Cr2Rh3 (I4/mmm, tetragonal), +4.5% shear strain between [110] and [001] by MACE-MPA-0 (machine-learned potential) → energy relative to the unstrained cell 11.33 meV/atom, shear stress 5.922 GPa
Pb4SSe2Te (C2/m, monoclinic), +1.5% biaxial strain in the (001) plane by GFN1-xTB (tight binding) → energy relative to the unstrained cell 5.213 meV/atom, mean in-plane stress, positive in tension 2.141 GPa
Lu3Ru2Al (P4/mmm, tetragonal), -2.4% biaxial strain in the (001) plane by PET-OMAD-S (machine-learned potential) → energy relative to the unstrained cell 11.65 meV/atom, mean in-plane stress, positive in tension -3.944 GPa
Y5Cu4Ga (P4/mmm, tetragonal), +2.4% uniaxial strain along [001], other dimensions held by DFT (PBEsol) (remark: doubtful) → energy relative to the unstrained cell 4.588 meV/atom
Nb4W5Mo (P4/mmm, tetragonal), -2.4% uniaxial strain along [100] by PET-OMat-S (machine-learned potential) → energy relative to the unstrained cell 8.459 meV/atom, uniaxial stress, positive in tension -6.845 GPa
ZnHg4Se2Te3 (I-4m2, tetragonal), -0.5% biaxial strain in the (001) plane by Stillinger-Weber (force field) → energy relative to the unstrained cell 0.275 meV/atom, mean in-plane stress, positive in tension -0.289 GPa
CrFe2Ni5 (I4/mmm, tetragonal), -1% biaxial strain in the (001) plane by SevenNet-0 (machine-learned potential) → energy relative to the unstrained cell 1.111 meV/atom, mean in-plane stress, positive in tension -1.657 GPa
Cr3Al4 (I4/mmm, tetragonal), -2.4% biaxial strain in the (001) plane by PET-OMat-S (machine-learned potential) → energy relative to the unstrained cell 11.14 meV/atom, mean in-plane stress, positive in tension -5.638 GPa
Mg3S2Te (P-3m1, trigonal), -3% uniaxial strain along [11-20], other dimensions held by CHGNet 0.3.0 (machine-learned potential) → energy relative to the unstrained cell 5.426 meV/atom, uniaxial stress, positive in tension -2.862 GPa
TaRh2Al (P4/mmm, tetragonal), -1% uniaxial strain along [110] by PET-MAD-S 1.6 (machine-learned potential) → energy relative to the unstrained cell 0.890 meV/atom, uniaxial stress, positive in tension -1.972 GPa
Sn4PbSe5 (I4/m), +2.4% uniaxial strain along [100] by DFT (PBEsol) → energy relative to the unstrained cell 4.292 meV/atom, uniaxial stress, positive in tension 2.126 GPa
CsAs4N3O6 (P6/mmm, hexagonal), +5.4% shear strain between [1-100] and [11-20] by DFT (PBEsol) → energy relative to the unstrained cell 5.905 meV/atom, shear stress 1.984 GPa
BaHfSb2O8 (C2/m, monoclinic), +1.5% biaxial strain in the (001) plane by r2SCAN meta-GGA → energy relative to the unstrained cell 2.051 meV/atom, mean in-plane stress, positive in tension 1.512 GPa
Ta5Nb4 (I4/mmm, tetragonal), +3% uniaxial strain along [001], other dimensions held by PET-MAD-S 1.6 (machine-learned potential) → energy relative to the unstrained cell 7.221 meV/atom, uniaxial stress, positive in tension 4.289 GPa
InAl3Sb3As (P3m1, trigonal), -1% biaxial strain in the (11-20) plane by DFT (PBEsol) → energy relative to the unstrained cell 1.756 meV/atom, mean in-plane stress, positive in tension -0.993 GPa
InGaBi2 (I-42d), +2.4% biaxial strain in the (001) plane by PET-OMAD-S (machine-learned potential) → energy relative to the unstrained cell 5.244 meV/atom, mean in-plane stress, positive in tension 0.947 GPa